Calculated properties

Crystal	Space group	Case	Method	Remark	Result
ordered Ti₀.₅Hf₀.₅S₀.₅Se₁.₅	P3m1, #156	under 0.5 GPa pressure	LDA	-	average DOS within approximately ±0.2 eV of the Fermi level 0.182 states/eV per atom
Mo₂Nb₄W₃	P-3m1, #164	-	PBEsol	-	atomic volume 16.3 Å^3/atom
PbRaSe₂	R-3m, #166	-	PBEsol	-	wavenumber of the lowest-lying optical phonon at the Brillouin zone centre (negative if imaginary) 40.41 cm⁻¹; relative permittivity εr (electronic contribution, averaged over directions) 8.823; long-wavelength index of refraction (isotropic average) 2.970
InLuO₈Sb₂	Cm, #8	-	r2SCAN	-	static dielectric constant κ 10.9
Na5CuO4	C2/m	-	r2SCAN	-	crystal density 2.935 g/cc; average nearest-neighbour interatomic distance 2.067 angstrom; length of lattice vector a 5.402 angstrom; b-axis lattice constant 9.961 angstrom; unit-cell edge length c 5.417 angstrom; conventional-cell β 109.8 degrees
Mg6ZnSe3Te4	R3m	-	PBEsol	-	c33 70.28 GPa; c44 11.12 GPa; Poisson's ratio (Voigt–Reuss–Hill average) 0.350; polycrystalline longitudinal sound velocity 3.951 km s⁻¹; polycrystalline shear wave velocity 1.897 km s⁻¹; Debye temperature from elastic constants 205.8 K
FeMn₂Sn	P4/mmm, #123	-	vdW-DF-cx	-	average DOS within approximately ±0.2 eV of the Fermi level 0.836 states/eV per atom; average Fermi velocity 2.230 10⁵ m/s; spin polarisation in the vicinity of the Fermi level 1.72 %; maximum site-projected spin moment 2.166 μ_B
Sc3AlN	Cmmm	-	r2SCAN	-	electron-phonon coupling constant λ 0.285; electronic mean free path at room temperature 4.899 nm
Hg₂PbS₅SeZn₃	Cm, #8	-	PBEsol	-	wavenumber of the lowest-lying optical phonon at the Brillouin zone centre (negative if imaginary) 19.79 cm⁻¹
GeIn₃La₂	Pmm2, #25	-	PET-MAD-S 1.6 (machine-learned potential)	-	heat of formation -0.67 eV per atom
AgFPbSe	P4/nmm, #129	-	r2SCAN	-	wavenumber of the lowest-lying optical phonon at the Brillouin zone centre (negative if imaginary) 30.96 cm⁻¹; relative permittivity εr (electronic contribution, averaged over directions) 8.491; long-wavelength index of refraction (isotropic average) 2.914
AsGa₅N₄	R3m, #160	-	PET-MAD-S 1.6 (machine-learned potential)	without LO-TO splitting	highest optical phonon frequency at Γ 686 cm⁻¹